DFT results

When the Al-F pair (Al on Ru's site and F off-centre on a vacant Ru site) in Ru (P63/mmc) (96-site supercell, 1.83 Å apart, on lattice sites 2.71 Å apart, sharing 3 host neighbours, F beside 4 Ru) is calculated with RPBE on rescaled r2SCAN geometries (remark: the same calculation in r2SCAN missed its lab check on indium's pairs in Cu and Ag; may include binding to the vacancy beside F; the interaction reaches far, so further shells and periodic images may matter), the binding energy (positive if they attract) is 0.668 eV.
We ran RPBE on rescaled r2SCAN geometries on the Ru_Mo-H_i pair in cubic Mo (molybdenum) (Im-3m) (108-site supercell) (remark: not checked against measurements) and found that its binding energy (of the most stable configuration found, positive if they attract) is 0.113 eV.